Computed values

zinc-blende gallium arsenide, gold substitutional on gallium by DD-RSH-CAM (remark: further charges may be stable) → ZPL energy for hole capture by the -2 charge state 0.92 eV, E_em (radiative h⁺ capture, initial charge -2) 0.78 eV